Simulation summary

Q: What does harmonic transition-state theory on optB88-vdW//rev-vdW-DF2 give for the reaction MoO2Br2* + Al* → MoO2Br* + AlBr* on the Mo(321) surface (remark: the same calculation in rev-vdW-DF2 missed its lab check on barriers; the barrier may be too low, as DFT didn't follow the whole path)?
A: The log10 of the forward rate constant in s⁻¹ (200 °C, per site at unit coverages) is 5.8, the log10 of the forward rate constant in s⁻¹ (300 °C, per site at unit coverages) is 7.0, the log10 of the forward rate constant in s⁻¹ (400 °C, per site at unit coverages) is 7.9 and the log10 of the backward rate constant in s⁻¹ (300 °C, per site at unit coverages) is 5.3.